DFT results

With transition-state theory on ωB97M-V//r2SCAN+rVV10, we obtain for the reaction C5H10F3OSi* + H* → C5H11F3OSi at a full inhibitor layer of (dimethylamino)dimethyl(3,3,3-trifluoropropyl)silane (bound by SiMe2(C2H4CF3)(NMe2) + H* → SiC5H10F3* + C2H7N; 1.7 per nm²) on amorphous HfO2 with 6.7 OH per nm² (1.19 nm² cell) (remark: r2SCAN+rVV10 missed its lab check on layers' densities and losses; one patch of a glass that a learned potential made) a forward activation energy from the Arrhenius equation at 250 °C of 0.85 eV, a log10(kf/s⁻¹) at 250 °C of 4.6, a log10 of the rate constant of the reverse reaction in s⁻¹ at 250 °C of 12.8, an Arrhenius activation energy for desorption of the gaseous product at 250 °C of 1.63 eV and a log10(k_des/s⁻¹) of the gaseous product at 250 °C of 3.8. With transition-state theory on r2SCAN+rVV10, we obtain for the reaction C5H15N2Si* → CH3* + C4H12N2Si* at a full inhibitor layer of tris(dimethylamino)(methyl)silane (bound by SiMe(NMe2)3 → SiC5H15N2* + C2H6N*; 1.3 per nm²) on bare Mo(110) (1.54 nm² cell) (remark: this method missed its lab check on layers' densities and losses; a higher saddle may lie on the way; with estimated vibrations) a forward activation energy from the Arrhenius equation at 250 °C of 0.80 eV, a log10 of the forward pre-exponential factor (in s⁻¹) at 250 °C of 12.6, a log10(kf/s⁻¹) at 250 °C of 4.9 and a log10 of forward reaction events per site per second at 250 °C, disregarding the reverse reaction of 4.9.